Computed values

Formula & Symmetry & Functional & Remark & Result \\
\hline
InVSbO6 & C2/c & r2SCAN+U & - & B/G ratio 2.14; longitudinal wave speed cL 6.76 km/s; shear sound velocity 3.62 km/s; mean sound speed 4.05 km/s; Debye characteristic temperature 533 K; minimum lattice thermal conductivity 1.5 W/(m K) \\
NaPb2NpTe4 & P2/m & r2SCAN+rVV10 & - & Np–Te nearest-neighbor distance 3.14 Å; Na–Te nearest-neighbor distance 3.19 Å; Pb–Te nearest-neighbor distance 3.23 Å \\
ZrSiSb2 & Pm & DFT (r2SCAN) & - & n(Sb 5p) per atom summed over filled states 3.4; barycentre of the filled part of the Sb 5p band referenced to the Fermi energy -3.37 eV \\
C2H4NaO6P & P2/c & r2SCAN+rVV10 & - & B0 25 GPa \\
SrAg5In7 & Imm2 & DFT (r2SCAN) & - & spectral width of the hyperbolic regime 0.00 eV; avg. Im ε_inter for λ from 800 to 2500 nm 70 \\
LaPt2AlSi & P4/nmm & DFT (r2SCAN) & - & resistivity–mean free path product along the worst axis 25.6 ×10⁻¹⁶ Ω m² \\
Ca2PdZn4Si3 & P-4m2 & DFT (r2SCAN) & - & density ρ 4.98 g/cc \\
Cs4Ni3F10 & Cmce & r2SCAN+U & - & net magnetization 0.00 μB per atom \\
K2NbO3F & I4mm & r2SCAN + spin-orbit coupling & - & valence-band spin splitting 0.00 meV; magnitude of the conduction-band spin splitting 0.00 meV \\
C6H5AlO6P2 & P21/c & r2SCAN+rVV10 & - & ΔEf -1.17 eV per atom \\
KAgBiCl6 & C2 & r2SCAN+rVV10 & - & n(K 3p) per atom summed over filled states 6.0; normalized first moment of the occupied K 3p projected density of states about the VBM -11.69 eV; n(Ag 4d) per atom summed over filled states 9.5; normalized first moment of the occupied Ag 4d projected density of states about the VBM -3.01 eV; n(Bi 6s) per atom summed over filled states 2.0; normalized first moment of the occupied Bi 6s projected density of states about the VBM -8.86 eV \\
Sr2Nb5O9 & P4/mmm & DFT (r2SCAN) & - & real dielectric function ε1(633 nm) 3.3; dielectric loss factor ε″ at 633 nm wavelength 7.5 \\
CaHfRh4Si4 & P4/mmm & DFT (r2SCAN) & - & real dielectric function ε1(633 nm) -0.03; dielectric loss factor ε″ at 633 nm wavelength 17 \\
Ra2SrSe3 & P-3m1 & r2SCAN+rVV10 & - & Bader volume averaged over Ra sites 32.6 Å^3; Bader volume averaged over Sr sites 20.6 Å^3; Bader volume averaged over Se sites 43.9 Å^3 \\
LaPtAgAl2 & P4/nmm & DFT (r2SCAN) & - & C11 149 GPa; C12 65.5 GPa; C13 86.5 GPa; C33 138 GPa; C44 42.1 GPa; C66 15.4 GPa \\
cubic disodium molybdate & - & DFT (r2SCAN) & - & electron DOS effective mass 17 mₑ; CB effective density of states at 300 K 1.8e+21 cm⁻³; energy offset of the second conduction band from the first 0.00 eV; hole effective mass mh* 8.0 mₑ; valence-band density-of-states effective mass 20 mₑ; effective density of states in the valence band at 300 K 2.2e+21 cm⁻³ \\
strontium tin oxide & P21/c & DFT (r2SCAN) & - & slope of Eg versus pressure 48.5 meV/GPa; computed band gap volume deformation potential -5.90 eV; computed dE_g^dir/d ln V -6.32 eV; bulk modulus B 122 GPa \\
Sc6Mg5Zn & Cmmm & DFT (r2SCAN) & metallic, and in good metals electrons carry most of the heat & B/G ratio 1.76; longitudinal wave speed cL 5.84 km/s; shear sound velocity 3.32 km/s; mean sound speed 3.69 km/s; Debye characteristic temperature 390 K; minimum lattice thermal conductivity 0.87 W/(m K) \\
Pd5AuGe & P4/mmm & DFT (r2SCAN) & - & interband part of Im ε(ω) at a photon energy of 0.5 eV 45; interband part of Im ε(ω) at a photon energy of 0.75 eV 37; interband part of Im ε(ω) at a photon energy of 1 eV 29; interband part of Im ε(ω) at a photon energy of 1.25 eV 28; interband part of Im ε(ω) at a photon energy of 1.5 eV 24; interband part of Im ε(ω) at a photon energy of 2 eV 16 \\
SrCu4Ag & Cmmm & DFT (r2SCAN) & metallic, and in good metals electrons carry most of the heat & B/G ratio 2.64; longitudinal wave speed cL 4.21 km/s; shear sound velocity 2.11 km/s; mean sound speed 2.37 km/s; Debye characteristic temperature 276 K; minimum lattice thermal conductivity 0.72 W/(m K) \\
La2Pt2In & Cmmm & DFT (r2SCAN) & - & B0 80 GPa \\
TaRuCu2 & I4/mmm & DFT (r2SCAN) & - & Fermi-level density of states g(EF) in the presence of SOC 0.41 per eV per atom; spin-orbit-corrected cohesive energy E_coh 5.47 eV per atom \\
HfNiCuIn & F-43m & DFT (r2SCAN) & - & Hf–Cu nearest-neighbor distance 2.72 Å; Hf–Ni nearest-neighbor distance 2.72 Å; Ni–In nearest-neighbor distance 2.72 Å \\
Ti7Bi2 & P-62m & DFT (r2SCAN) & - & mean atoms-in-molecules (AIM) charge on Ti 0.47 e; mean atoms-in-molecules (AIM) charge on Bi -1.65 e \\
SrMg5Ni2 & Immm & DFT (r2SCAN) & - & B0 44 GPa \\
Hf8Co3Cu & C222 & DFT (r2SCAN) & - & Hf–Co nearest-neighbor distance 2.64 Å; Hf–Cu nearest-neighbor distance 2.71 Å \\
CoNi2Bi2S2 & C2/m & DFT (r2SCAN) & - & atomic volume 18.3 Å^3/atom \\
C3H7MnNO6 & Pna21 & r2SCAN+U+rVV10 & - & n(C 2p) per atom summed over filled states 2.0; normalized first moment of the occupied C 2p projected density of states about the VBM -7.11 eV; n(O 2p) per atom summed over filled states 4.8; normalized first moment of the occupied O 2p projected density of states about the VBM -4.30 eV \\
ScMg2Pd2Zn & Pmc21 & DFT (r2SCAN) & - & absorption cross section per particle volume (C_abs/V) for a small sphere immersed in water, 400 to 700 nm 22 μm²/μm³; absorption cross section per particle volume (C_abs/V) for a small sphere immersed in water, 700 to 1350 nm 4.3 μm²/μm³ \\
Tl2MoO4 & C2 & DFT (r2SCAN) & - & computed smallest direct gap including spin–orbit coupling (SOC) 3.50 eV \\
PdCrTe4 & C2/m & r2SCAN+rVV10 & - & atomic volume 25.5 Å^3/atom \\
C20H24N2 & P-1 & r2SCAN+rVV10 & - & C45 -1.7 GPa; C46 2.2 GPa; C56 -1.4 GPa \\